Computed values

Calculations on (1-ethyl-1,4-cyclohexadiene)(ethylbenzene)ruthenium adsorbed on a full inhibitor layer of acetylacetone (enol) (bound by Hacac → C5H7O2* + ½ H2; 2.7 per nm²), less one molecule per cell, on clean Cu(111) surface (lateral cell area: 1.48 nm²) with transition-state theory on r²SCAN+rVV10 (remark: not checked against measurements; the inhibitors move aside, over an unknown barrier; with estimated vibrations) yield an Arrhenius activation energy of molecular desorption at 250 °C of 1.08 eV, a log10 of the attempt frequency for molecular desorption in s⁻¹ at 250 °C of 19.1, a log10[k_des,mol (s⁻¹)] at 150 °C of 6.2, a log10[k_des,mol (s⁻¹)] at 250 °C of 8.7 and a log10[k_des,mol (s⁻¹)] at 350 °C of 10.3.
Calculations on H2 adsorbed on AlN(0001), with NH2 on three in four of the top Al atoms and NH3 on the rest, carrying the product of Ru(chd)(CO)3 → Ru(chd)(CO)2* + CO (lateral cell area: 1.00 nm²) with transition-state theory on optB88-vdW//r²SCAN+rVV10 (remark: not checked against measurements; the polar slab has an unscreened field) yield an Arrhenius activation energy of molecular desorption at 250 °C of 0.25 eV, a log10[k_des,mol (s⁻¹)] at 150 °C of 12.5 and a log10[k_des,mol (s⁻¹)] at 250 °C of 13.0.
Calculations on tetrakis(dimethylamido)hafnium adsorbed on a full inhibitor layer of imidazole (bound by imidazole + OH* → C3H3N2* + H2O; 3.3 per nm²) on amorphous HfO₂ with 6.7×10¹⁴ OH/cm² (lateral cell area: 1.19 nm²) with transition-state theory on HSE06-D3(BJ)//r²SCAN+rVV10 (remark: not checked against measurements; one patch of a glass that a learned potential made; with estimated vibrations) yield an Arrhenius activation energy of molecular desorption at 250 °C of 1.46 eV, a log10[k_des,mol (s⁻¹)] at 150 °C of 4.3, a log10[k_des,mol (s⁻¹)] at 250 °C of 7.7 and a log10[k_des,mol (s⁻¹)] at 350 °C of 9.9.
With transition-state theory on r²SCAN+rVV10, we obtain for tricarbonyl(trimethylenemethane)ruthenium adsorbed on a full inhibitor layer of bis(dimethylamino)dimethylsilane (bound by SiMe2(NMe2)2 → SiC4H12N* + C2H6N*; 1.3 per nm²), less one molecule per cell, on clean C54-TiSi₂(001) (lateral cell area: 1.57 nm²) (remark: not checked against measurements; the adsorbed molecule has taken so much charge that it has all but reacted; the slab has a lower form; with estimated vibrations) an Arrhenius activation energy of molecular desorption at 250 °C of 3.10 eV, a log10[k_des,mol (s⁻¹)] at 150 °C of -17.8, a log10[k_des,mol (s⁻¹)] at 250 °C of -10.7 and a log10[k_des,mol (s⁻¹)] at 350 °C of -5.9.